At the RPBE level, Si diffusion along the Σ13 (510)[001] symmetric tilt grain boundary in bcc Mo (remark: the same calculation in r2SCAN missed its lab check) shows an activation energy Q for diffusion parallel to [001], incl. any defect formation of 2.31 eV.

According to GGA-PBEsol, the band of the Mo-O stretch of O bonded to Mo and Si (mixed with the Si-O stretch of O bonded to Mo and Si; bend of OH bonded to Si; one mode per cell) at the reacting site after the step O-H* + MoCl5 → O-MoCl4* + HCl on α-cristobalite SiO2(101) with 4.9 single silanols per nm² (1.6 nm² cell) (remark: such values missed their lab check in r2SCAN+rVV10; the product may have lower forms) has a harmonic vibrational wavenumber ν̃ of 951 cm-1.

At the ωB97M(2) with measured sublimation enthalpies level, the reaction Ni(Me-amd)2(g) + 4 H2O2(g) → Ni(s) + 4 CO2(g) + 4 HCN(g) + 11 H2(g) (Me-amd: N,N'-dimethylacetamidinate) (remark: the same calculation in ωB97M-V missed its lab check) shows a 298 K reaction enthalpy of -5.93 eV.

At the G0W0@ωB97X-D3(BJ)//ωB97X-D3(BJ) level, gaseous V(NtBu)Br3 (name: tribromo(tert-butylimido)vanadium) (remark: not checked against measurements) shows an E_B of occupied level 7 (numbered from the HOMO, degenerate levels grouped) of 12.4 eV, an E_B of occupied level 8 (numbered from the HOMO, degenerate levels grouped) of 13.1 eV, an E_B of occupied level 9 (numbered from the HOMO, degenerate levels grouped) of 13.5 eV, an E_B of occupied level 10 (numbered from the HOMO, degenerate levels grouped) of 13.8 eV, an E_B of occupied level 11 (numbered from the HOMO, degenerate levels grouped) of 14.6 eV and an E_B of occupied level 12 (numbered from the HOMO, degenerate levels grouped) of 16.0 eV.

According to ωB97X-D3(BJ), the gas-phase oxidative addition Rh(C2H4)2(acac) + HF → RhH(C2H4)2(acac)F (acac: acetylacetonate) has an entropy of reaction at 298 K and 1 bar of -128.8 J/(mol K) and a ΣZPE(products) − ΣZPE(reactants) of 2.7 kJ mol⁻¹.

At the DD-PBE0 on HSE06 geometries level, a defect pair of oxygen-site fluorine and a vacant lanthanum site in A-La2O3 (charge -3, spin 1/2, on the O site with 4 La at a mean 2.39 Å, about Cs symmetry, nucleus: O with 4 La at 2.33 to 2.43 Å, 2.43 Å from the atom with the most spin, mean of 2 alike) shows an isotropic hyperfine parameter a for ¹⁷O of -2.07 MHz, an electron–nuclear dipolar coupling constant T for ¹⁷O (A∥ = A_iso + 2T) of -3.79 MHz, a C_Q(¹⁷O) of 1.01 MHz and a site spin magnetisation (Voronoi-cell integration) of 0.070 electrons.

According to DFT-LDA, polar orthorhombic (Pca21) Hf0.75Zr0.25O2 with La on 12.5% of the cation sites and compensating vacancies on 3.12% of the O sites (stress-free, one quasi-random Hf21Zr7La4O62 cell, lowest unconstrained path found for polarization reversal in 32 formula units) (remark: not checked against measurements) has a ferroelectric switching barrier of 81.0 meV per formula unit.

According to rev-vdW-DF2//r2SCAN+rVV10, ZrCp(NMe2)3 adsorbed on aminated monoclinic HfO2(001), with 3.8 bridging NH2 and 3.8 bridging OH per nm² (molecular adsorption, coverage 0.95 nm⁻²) (remark: not checked against measurements; the surface is metastable, as it has a lower form) has a ΔE_ads (negative means binding) of -0.89 eV.

According to RPBE, a single Co adatom on two layers of pseudomorphic Ni on Co(0001) (remark: the same calculation in r2SCAN+rVV10 missed its lab check on metal adatoms; the added element's arrangement is assumed) has an adatom adsorption energy, E_ads = E(slab+atom) − E(slab) − E(atom) of -3.200 eV.

At the RPBE//rev-vdW-DF2 level, the reaction Rh(EtCp)(cod)* + O* → Rh(cyclo[C(CHCH3)CHCHCHCH])(cod)* + OH* on Rh(100) (cod: 1,5-cyclooctadiene) (remark: this method puts whole depositions too far uphill; an adsorbed state has a lower form, perhaps behind a barrier; an adsorbate's ring lies on the surface, and has nearly left its metal) shows a ΔE of reaction with adsorbates at infinite separation of -0.68 eV.

According to rev-vdW-DF2, an ordered monolayer of the carboxylic acid C7HF5O2 (R-COOH → RCOO* + H*, R = pentafluorophenyl, H* on a surface anion) on clean GaN(10-10) surface (packing density 2.43 molecules/nm², 2 per supercell) (remark: this kind of calculation missed its lab check) has a molecular layer thickness, taken as the vertical distance from the uncoated surface's top atom to the layer's top atom, H not counted of 5.1 Å.

According to r²SCAN, a defect pair of oxygen-site chlorine and zirconium-site silicon in m-ZrO2 (most stable configuration of each charge state) (remark: not checked against measurements) has a minimum principal component of the elastic dipole tensor, charge state -1, Fermi level at the valence band maximum (positive for expansion) of 2.5 eV, a second-largest principal value of the elastic dipole tensor P_ij at q = -1 with the Fermi level at the valence band edge (positive sign for expansion) of 6.7 eV and a P_1 in the -1 charge state for E_F = E_v (elastic dipole principal values ordered P_1 ≥ P_2 ≥ P_3, positive for dilatation of the crystal) of 11.8 eV.

According to r²SCAN, a Ga atom (bonded to 5 O; 3.66 Å from the defect) at interstitial H (charge -1; as H on metal; nearest metals Ga at 1.6 Å, Ga at 2.0 Å, Ga at 2.5 Å, Ga at 3.1 Å and Zn at 3.4 Å) in amorphous GaZnO_x (Ga/Zn = 2/1) (remark: not checked against measurements; a learned potential made the glass; usually not the lowest form at this charge; without the cell's charged background, about 0.2 eV higher per unit of positive charge; with the core hole its sign may differ) has a Ga 1s BE shift (initial state only) vs. mean Ga BE of the defect-free film of 0.01 eV and an initial-state Ga 1s core-level shift (CLS) from the same atom's binding energy in the pristine structure of -0.06 eV.

According to HSE06-D3(BJ)//r2SCAN+rVV10, the ligand transfer F* + AlCl(CH3)2 → CH3* + AlFCl(CH3), which hands CH3 to a top Hf atom (originally bonded to 6 F; already with 2 CH3 in place of as many F) on HfF4(100) (1.52 nm² cell) (remark: not checked against measurements; other bonds change too; the product has a lower form) has a reaction energy ΔE = E(separated products) − E(separated reactants) of 1.69 eV and an energy to desorb the gaseous product of 2.21 eV.

According to RPBE, PtAl2 [Fm-3m, #225] (CaF2-type, under uniaxial tensile stress along [211]) has a true tensile stress σ at ε = 1% of 1.10 GPa, a true tensile stress σ at ε = 2.5% of 2.59 GPa, a true tensile stress σ at ε = 5% of 5.13 GPa and a true tensile stress σ at ε = 6.2% of 5.97 GPa.

According to DFT-LDA, polar orthorhombic (Pca21) Hf0.5Zr0.5O2 with Ho on 12.5% of the cation sites and compensating vacancies on 3.12% of the O sites (stress-free, one quasi-random Hf14Zr14Ho4O62 cell, single domain, axis 1 the long one and 3 along the polarization as counted from fluorite) (remark: not checked against measurements) has a piezoelectric strain constant d31 of 4.3 pm/V, a piezoelectric strain constant d32 of -3.8 pm/V, a piezoelectric strain constant d15 of 4.9 pm/V and a piezoelectric strain constant d24 of 14.2 pm/V.

At the r²SCAN level, a defect pair of zirconium-site yttrium and a hydrogen interstitial defect in zircon (ZrSiO4) (charge 0, C1 symmetry, local vibrational mode: the 3rd highest of 4, in a phonon gap) (remark: its lab check passed, but had no case like this; the structure may be metastable in r2SCAN) shows an ω_harm of 785 cm-1 and a ¹⁸O-labelled mode wavenumber in the harmonic approximation (label replacing one ¹⁶O at 0.99 Å from the H of the defect) of 770 cm-1.

At the rev-vdW-DF2 level, solid Fe2(StBu)2(NO)4 (molecular crystal, space group C2/m, 1 formula unit per primitive cell) shows a D_calc of 1.728 g/cm³, a lattice constant along the unique axis of 12.435 Å and a lowest optical phonon frequency ω_opt(Γ) of 30 cm-1.

At the rev-vdW-DF2 level, the elementary step CHC* → C2* + H* on the Si-terminated (10-12) surface of NbSi2 at a preadsorbed Si coverage of 11.7 nm⁻² (1.53 nm² surface supercell) (remark: not checked against measurements; the surface itself rearranges; the layer rearranges into a lower form than its reference; the layer has a lower arrangement that the search missed) shows a ΔE of reaction with adsorbates at infinite separation of 0.33 eV.

At the HSE level, near-interface V_Si in a SiO2/Si0.5Ge0.5(001) stack (Si0.5Ge0.5 strained to Si) (4.9 Å into Si0.5Ge0.5 from interface 1, local environment 2 Ge + 2 Si) (remark: one site in one model; one charge is only metastable; the defect moves or rebonds away from this site; a nearby site is lower; a lower state of another sort isn't counted; this method missed its lab check; includes rebonding) shows a vertical trap level above E_V of Si0.5Ge0.5, charge state -3 → -2 of 1.01 eV and a mass-weighted atomic displacement on charge capture or emission, ΔQ (-2/-3) of 17.5 amu^½ Å.

At the rev-vdW-DF2 level, transfer of the cyclo-CH2CHCHCHCHCH ligand from the Ir adatom of Ir(cyclo-CH2CHCHCHCHCH)* to the Ir(100) surface (remark: this method missed its lab check; an earlier saddle may be higher) shows a reaction barrier measured from the adsorbed reactant of 0.67 eV.

At the B2GP-PLYP-D3(BJ)//ωB97X-D3(BJ) level, the gas-phase dissociative ionization e⁻ + InCl2(hfac) → InCl(hfac)⁺ + Cl + 2 e⁻ (hfac: hexafluoroacetylacetonato) (remark: not checked against measurements) shows a 0 K thermochemical threshold energy of 11.53 eV.

At the r2SCAN+rVV10//rev-vdW-DF2 level, AlCl3* → AlCl2* + Cl* on Br-precovered, Al-terminated Al3Ta(110) (7.2 Br/nm²) (1.4 nm² surface supercell) (remark: the same calculation in rev-vdW-DF2 missed its lab check on clean surfaces' barriers; the layer has a lower arrangement that the search missed; the surface itself rearranges; may include a further rebuilding of the surface; any barrier to entering the layer is left out) shows a transition-state energy referenced to the vapor-phase reactant of -0.34 eV.

According to ωB97M-V/SMD//B3LYP-D4 with 12 explicit outer waters and a learned potential's vibrations, the aqueous conversion of [Fe(CN)2(H2O)4]⁺ (octahedral, doublet, ligand bound by 2 C) to [Fe(CN)(HCN)(OH)(H2O)3]⁺ (octahedral, sextet, ligand bound by 1 C and 1 N, protonated at C) (balanced by liquid water; ligand, in any protonation state: cyanide) (remark: not checked against measurements; unsure by about 10 kJ/mol) has a change in standard Gibbs free energy at 25 °C of 24.0 kJ mol⁻¹.